Q: What does MACE-MPA-0 (machine-learned potential) give for La4Se3S5 in P1?
A: The shear sound speed (polycrystalline) is 2.524 km/s and the Debye temperature from elastic constants is 289.3 K.

Q: What does GGA-PBEsol give for the (001) face of orthorhombic NbMoSi in No. 62 (8.0 Å thick film)?
A: The average DOS within approximately ±0.2 eV of the Fermi level is 0.800 states/eV per atom.

Q: What does HSE06 hybrid DFT give for the neutral Si vacancy in hexagonal CaZnSi in No. 194 (24-atom cell, μ$_{i}$ = μ$_{i}$(pure element)) (remark: doubtful: it includes the strain energy of another functional's geometry)?
A: The formation energy is 2.17 eV.

Q: What does GGA-PBEsol give for monoclinic In$_{2}$Ga$_{2}$STe$_{3}$ in No. 8?
A: The cell length a is 7.146 angstrom, the cell length b is 4.147 angstrom, the unit-cell edge length c is 13.65 angstrom, the ρ is 6.540 g/cm³, the mean nearest-neighbour distance is 2.858 angstrom and the average bond length from S to its 6 closest atoms is 2.769 angstrom.

Task: estimate the r2SCAN meta-GGA result for the (010) surface of IrGaAl4 in I41/amd (8.4 Å film).
Answer: average DOS within approximately ±0.2 eV of the Fermi level 0.374 states/eV per atom

Task: estimate the r2SCAN meta-GGA result for trigonal Ta$_{3}$TiPt$_{2}$Al$_{6}$ in No. 156.
Answer: average DOS within approximately ±0.4 eV of the Fermi level 0.505 states/eV per atom and enthalpy of mixing ΔH$_{mix}$ from the P63/mmc end members Ta$_{2}$PtAl$_{3}$ and Ti$_{2}$PtAl$_{3}$ 14.46 meV atom⁻¹

Task: estimate the GGA-PBEsol result for Zr replacing Ti in cubic TiRh$_{3}$ in No. 221 (with 12.5% zirconium).
Answer: average DOS within approximately ±0.4 eV of the Fermi level 0.879 states/eV per atom

Task: estimate the GGA-PBEsol result for trigonal Co$_{3}$Pt$_{2}$NiSi$_{3}$ in No. 156.
Answer: heat of formation -0.49 eV per atom

Task: estimate the GGA-PBEsol result for LaLuO3 in Pnma.
Answer: atomic volume 14.4 A^3/atom

Q: What does GGA-PBEsol give for tetragonal Pd$_{9}$Ni$_{2}$Te in No. 123?
A: The average DOS within approximately ±0.4 eV of the Fermi level is 1.339 states/eV per atom, the spin polarization near the Fermi level is -29.03 % and the maximum site-projected spin moment is 0.702 μ_B.

Task: estimate the r2SCAN+D3(BJ) result for rhombohedral BaBiO3 in R-3.
Answer: calculated max. energy gap near E$_{F}$ 0.373 eV and calculated energy gap between occupied and unoccupied states 0.373 eV

Q: What does OFR2 give for Ta replacing Ti in orthorhombic SrTiO$_{3}$ in No. 74 (1-in-6 replacement) (remark: doubtful: it includes the strain energy of another functional's geometry)?
A: The energy of substitution is 0.91 eV.